Task: estimate the r²SCAN result for TlTc₂Zr₃ (0001) (P-3m1) (slab: large).
Answer: r2SCAN-calculated fluorine adsorption energy ΔE_F -1.877 eV

Q: What does r²SCAN give for Rh₂La₃B₂N₃ (112) (I4/mmm)?
A: The electron work function is 2.69 eV.

Q: What does r²SCAN give for Ru₃Tc (P6₃/mmc)?
A: The incompressibility is 338 GPa.

Task: estimate the G0W0 with spin-orbit coupling result for Y₂Li₂B₂TeO₁₀ (P2₁/c).
Answer: calculated electronic band gap 6.38 eV

Q: What does r²SCAN give for Ga₅Cu₃Y₂ (101) (Ibam)?
A: The γ_surf is 1.23 J m⁻².

Q: What does r²SCAN+D4 give for TiGeTe4 (Cmc21)?
A: The crystal density is 6.10 g/cm^3 and the energy relative to competing phases is 8 meV/atom.

Task: estimate the r²SCAN result for AgSm₃N (Imma) (remark: 4f levels left out).
Answer: calculated electronic band gap 0.00 eV

Q: What does r²SCAN give for Sc₄SiN₃ (P6₃/mmc)?
A: The incompressibility is 165 GPa.

Task: estimate the r²SCAN result for the neutral molybdenum vacancy (V_Mo) in orthorhombic Mo₃Sc₂O₁₂.
Answer: M_tot(with vacancy) − M_tot(pristine) 2 Bohr magnetons

Task: estimate the r²SCAN+rVV10 result for ZnLa₂O₄ (001) (Pnma).
Answer: γ_surf 1.09 J m⁻²

Task: estimate the r²SCAN result for HgPd₅P (101) (P4/mmm).
Answer: γ_surf 1.35 J m⁻²

Task: estimate the r²SCAN result for CoCu₂DyBa₂O₇ (Pmmm).
Answer: atomic volume 13.3 Å³/atom